Computed values

In3AlAs2Bi2 (space group P3m1)
functional: r2SCAN meta-GGA
formation energy: -0.18 eV per atom

Mg2Pt3Si (space group R-3m)
functional: SevenNet-l3i5 (machine-learned potential)
formation energy: -0.87 eV per atom

Cr2FeIr9 (space group P-3m1)
functional: r2SCAN meta-GGA
formation energy: -0.18 eV per atom

YTiSi (space group P4/nmm)
functional: revTPSS
remark: doubtful: it includes the strain energy of another functional's geometry
formation energy: -0.75 eV per atom

Ba2PtO4 (space group Cmmm)
functional: HSE06 hybrid DFT
remark: doubtful: two programs disagree under PBEsol
formation energy: -1.79 eV per atom

CsLiTeBr4Cl2 (space group C2)
functional: r2SCAN meta-GGA
formation energy: -1.27 eV per atom

La2PtCu (space group Amm2)
functional: DFT-LDA
formation energy: -0.62 eV per atom

CaZrTi2O7 (space group C2)
functional: r2SCAN meta-GGA
formation energy: -3.45 eV per atom
measured: CaZrTi2O7 (zirconolite, C2/c): formation enthalpy = -3713.8 kJ/mol (298.15 K, oxide melt solution calorimetry)

InAl2P2Bi (space group I-4m2)
functional: DFT-LDA
formation energy: -0.19 eV per atom

CaAgGaTe3 (space group Cm)
functional: r2SCAN meta-GGA
formation energy: -0.72 eV per atom

cadmium metaarsenate (CdAs2O6) (space group P-31m)
functional: DFT (PBEsol)
formation energy: -1.28 eV per atom

Mn3Fe2NiAl6 (space group Cmmm)
functional: MACE-MPA-0 (machine-learned potential)
formation energy: -0.37 eV per atom

YSc2InN (space group P4/mmm)
functional: MS-B86bl
formation energy: -1.06 eV per atom

TlVF6 (space group R-3m)
functional: r2SCAN meta-GGA
formation energy: -2.79 eV per atom

Tl2AsBi (space group I-42d)
functional: DFT-LDA
remark: doubtful: it includes the strain energy of another functional's geometry
formation energy: 0.20 eV per atom

CsRb2PF6 (space group R3)
functional: WC
remark: doubtful: it includes the strain energy of another functional's geometry
formation energy: -2.47 eV per atom

MoWO5 (space group Amm2)
functional: DFT (PBEsol)
formation energy: -2.06 eV per atom

Sc2InAlN4 (space group Pm)
functional: PET-OMAD-S (machine-learned potential)
formation energy: -1.23 eV per atom

YAuCu (space group I4mm)
functional: DFT-LDA
formation energy: -0.57 eV per atom

Hf5Pd (space group P4/mmm)
functional: optB88-vdW
remark: doubtful: it includes the strain energy of another functional's geometry
formation energy: -0.23 eV per atom

Mg2Pt3Zn3 (space group Amm2)
functional: r²SCAN+SOC
remark: doubtful: it includes the strain energy of another functional's geometry
formation energy: -0.64 eV per atom

BaSnV2O8 (space group P-3m1)
functional: BEEF-vdW
formation energy: -2.45 eV per atom

Ti5Ir (space group P4/mmm)
functional: r2SCAN meta-GGA
formation energy: -0.34 eV per atom

KRbNa2Se2 (space group P4mm)
functional: DFT-LDA
remark: doubtful: it includes the strain energy of another functional's geometry
formation energy: -1.11 eV per atom